Computed values

When the band of the Si-O stretch of OH bonded to Si (mixed with the bend of OH bonded to Si; motion of the slab's own bonds; 8 modes per cell) at the reacting site before the step O-H* + HfI4 → O-HfI3* + HI on low-cristobalite SiO₂(101) (single-silanol coverage: 4.9 nm⁻²) (1.6 nm² cell) is calculated with r2SCAN+rVV10 (remark: not checked against measurements), the infrared intensity (per cell, field normal to the surface) is 620 km/mol.
We ran rev-vdW-DF2 on the band of the bend of NH bonded to two Si (the lower in wavenumber of 2 such; one mode per cell) at the reacting site after the step N-H* + SiMe3(NMe2) → N-SiMe3* + HNMe2 on (NH₂ + H)/Si(100)-(2×1) with one pair on every dimer and all pairs oriented alike along the row (1.2 nm² cell) (remark: not checked against measurements; the product may have lower forms) and found that its infrared intensity (per cell, field normal to the surface) is 9.4 km/mol.